DFT results

NbAlCr<sub>2</sub>Se<sub>6</sub> (R3, #146), biaxially strained by +0.75% in the (0001) plane by r²SCAN => calculated band gap 0.00 eV